Simulation summary

We ran DD-r²SCAN on interstitial carbon paired with a phosphorus-on-silicon substitution (C_{i}–P_{Si}) in 4H-CSi (in its lowest form at each charge) (remark: not checked against measurements) and found that its relaxation volume (charge -1, Fermi level at the valence band top) is 10.2 Å³, its relaxation volume (charge -1, Fermi level at the conduction band bottom) is 9.8 Å³, its slope of the formation energy with tensile biaxial strain in the (001) plane (charge -1, Fermi level at the valence band top) is -345 meV/%, its slope of the formation energy with tensile strain under uniaxial stress along [100] (charge -1, Fermi level at the valence band top, minimum over orientations) is -238 meV/% and its slope of the formation energy with tensile strain under uniaxial stress along [100] (charge -1, Fermi level at the valence band top, maximum over orientations) is 62 meV/%.

We ran PBEsol (partly with r²SCAN force constants) + T-matrix and Boltzmann transport on a manganese-on-zinc substitution (Mn_{Zn}) in GaInO4Zn (R3m) (ordered model, charge +1, 4 unpaired electrons, no free-carrier scattering, 1e20 defects/cm³) (remark: the same calculation in r2SCAN missed its lab check on dopants that give free carriers; the defect's scattering is probably a little low; leaves out scattering by the defect's spin or reorientation; the real, disordered material conducts heat much less well) and found that its mean phonon-defect scattering rate (0.5 THz) is 0.013 ns⁻¹, its mean phonon-defect scattering rate (1 THz) is 0.23 ns⁻¹, its mean phonon-defect scattering rate (1.5 THz) is 1.4 ns⁻¹, its mean phonon-defect scattering rate (2 THz) is 5.0 ns⁻¹, its mean phonon-defect scattering rate (3 THz) is 54 ns⁻¹ and its mean phonon-defect scattering rate (4 THz) is 35 ns⁻¹.

When Sb_Al at the Al core of the 90° Shockley partial dislocation in AlSb (F-43m) (Burgers vector 1/6⟨112⟩, line along ⟨110⟩, glide plane (111), core structure: glide set, with the double-period reconstruction, one defect per 17.5 Å of line) is calculated with dielectric-dependent r²SCAN hybrid on r²SCAN geometries (remark: the same calculation in r2SCAN missed its lab check in Si; includes the potential of a charged line, which depends on the cell), the binding energy to the dislocation (positive if they attract, charge +1) is 1.44 eV.

We ran G0W0@ωB97X-D3(BJ)//ωB97X-D3(BJ) on gaseous SiCl3(OSiMe3) (name: trichloro(trimethylsiloxy)silane) (remark: not checked against measurements) and found that its binding energy of occupied level 13 (counted from the highest, with levels of like energy grouped) is 22.4 eV, its binding energy of occupied level 14 (counted from the highest, with levels of like energy grouped) is 23.3 eV, its binding energy of occupied level 15 (counted from the highest, with levels of like energy grouped) is 25.4 eV, its binding energy of occupied level 16 (counted from the highest, with levels of like energy grouped) is 26.3 eV and its binding energy of occupied level 17 (counted from the highest, with levels of like energy grouped) is 31.2 eV.

When oxygen-doped BP (F-43m) with a dopant concentration of 6.7×10²⁰ atoms/cm³ (1.56% of the phosphorus replaced) (periodic array of neutral dopants, at the undoped r2SCAN lattice, site symmetry 3m, no spin-orbit coupling) is calculated with r2SCAN (remark: not checked against measurements), the shift on doping of the lowest level into which the valence band edge splits (majority spin) is -0.107 eV, the spectral weight of the lowest level into which the valence band edge splits (majority spin) is 23 %, the shift on doping of the second-lowest level into which the valence band edge splits (majority spin) is -0.057 eV, the spectral weight of the second-lowest level into which the valence band edge splits (majority spin) is 64 %, the shift on doping of the third-lowest level into which the valence band edge splits (majority spin) is 0.328 eV and the spectral weight of the third-lowest level into which the valence band edge splits (majority spin) is 9 %.

When an ordered monolayer of the alcohol C10H5F17O (R-OH → RO* + H*, R = 1H,1H,2H,2H-perfluorodecyl, H* on a surface anion) on uncoated hexagonal La2O3 (0001) (2.49 molecules per nm², 1 per cell) is calculated with BEEF-vdW on rev-vdW-DF2 geometries (remark: this kind of calculation missed its lab check; such changes were mostly too negative; includes a rearrangement of the surface), the change in work function on coating (the step in the vacuum level, with no band bending) is -1.01 eV.

We ran r2SCAN on a sulfur monovacancy paired with a nitrogen-on-sulfur substitution (V_{S}–N_{S}) in 2H-MoS2 (P63/mmc) (2H polytype, at the measured lattice, charge 0, Cs but nearly C3v symmetry, atom: the defect's N, with 3 Mo as neighbours) and found that its single-atom (Einstein) wavenumber (stiffest axis, with all other atoms held) is 668 cm-1, its single-atom (Einstein) wavenumber (middle axis, with all other atoms held) is 661 cm-1 and its single-atom (Einstein) wavenumber (softest axis, with all other atoms held) is 421 cm-1.

When an O atom (bonded to 1 Ga and 2 Zn; to 1 Ga and 3 Zn without the defect; 3.00 Å from the defect) at interstitial H (charge -1; as a hydroxyl; nearest metals Zn at 2.2 Å, Zn at 2.4 Å, Ga at 2.4 Å, Zn at 2.7 Å and Zn at 2.8 Å) in amorphous In-Ga-Zn-O (In:Ga:Zn = 1:3:6) is calculated with r2SCAN (remark: not checked against measurements; a learned potential made the glass; metals trap two of the electrons, and in HSE06 such forms are almost never as stable as charge +1; includes a lasting rearrangement of the glass; without the cell's charged background, about 0.2 eV higher per unit of positive charge; with the core hole its sign may differ), the initial-state O 1s binding-energy shift (relative to its element's mean in the defect-free film) is -0.45 eV and the initial-state O 1s binding-energy shift (relative to the same atom without the defect) is -0.17 eV.

When (10-11) cleavage of Sc (P63/mmc) (cut between atomic planes 2.10 Å apart) is calculated with r2SCAN (remark: a lower, probably false magnetic state was set aside), the rigid separation energy (at a rigid opening of 0.15 Å) is 0.034 J/m², the rigid separation energy (at a rigid opening of 0.3 Å) is 0.121 J/m², the rigid separation energy (at a rigid opening of 0.45 Å) is 0.246 J/m², the rigid separation energy (at a rigid opening of 0.6 Å) is 0.395 J/m², the rigid separation energy (at a rigid opening of 0.8 Å) is 0.617 J/m² and the rigid separation energy (at a rigid opening of 0.94 Å) is 0.779 J/m².

We ran DD-PBE0 on HSE06 geometries on Nb on Zr's site next to Sc on Zr's site in monoclinic ZrO2 (P21/c) (charge +1, spin 1/2, about C1 symmetry) (remark: a lower, rearranged state exists) and found that its net spin on all the Nb atoms is 0.00 electrons, its net spin on all the O atoms is 1.04 electrons, its net spin on all the Sc atoms is -0.01 electrons and its net spin on all the Zr atoms is -0.03 electrons.

We ran HSE06 on a neighbouring Nb_Mo + O_Se defect pair in a free-standing 2H-MoSe2 monolayer (remark: a lower bound, as the guest's own compounds aren't counted; not checked against measurements) and found that its formation energy when neutral (Mo-rich, with Nb from bcc Nb and O from O2 gas) is -3.16 eV and its formation energy when neutral (Se-rich, with Nb from bcc Nb and O from O2 gas) is -4.31 eV.

When the reaction SiH3Cl* → SiH3* + Cl* on Ru/Si-terminated CsCl-type RuSi(110) precovered with 13.4 O per nm² (0.97 nm² cell) is calculated with rev-vdW-DF2 (remark: this method missed its lab check on clean surfaces' barriers; the layer has a lower arrangement that the search missed; the barrier may be too high, as the path starts above the reactants' lowest state; the surface itself rearranges; counts from the reactant's rearranged layer; the top may be too high, as its layer is in a higher form than the reactant's; may include a further rebuilding of the surface), the energy of the transition state relative to the gas-phase reactant is 2.22 eV.